Calculated properties

DFT-PBEsol predicts that the (110) surface of RuGe (space group Pm-3m) (10.6 Å film) has an average nearest-neighbor distance of 2.544 Å, a distance between the top and bottom atomic planes of the slab of 8.704 Å and a shortest interatomic distance d_min of 2.488 Å.
DFT-PBE gives the (1 0 0) surface plane of CoFePt (space group Imm2, #44) (6.6 Å thick) an E_vac − EF of 4.51 eV.
DFT-PBEsol predicts that the (1 1 0) surface plane of BC8 elemental silicon (H-passivated thin film, t = 7.1 Å) has a VBM depth below vacuum of 4.67 eV.
PBE+D3(BJ) predicts that a two-dimensional (2D) nanosheet of NbS₃SeW (space group C2/m, #12) (number of layers: 2) has a cleaving energy of 0.61 J/m2.